Computed values

r²SCAN run on Nb₅WOs₂ [P-4m2, no. 115] finished: shear elastic modulus = 116 GPa, Young's modulus E = 303 GPa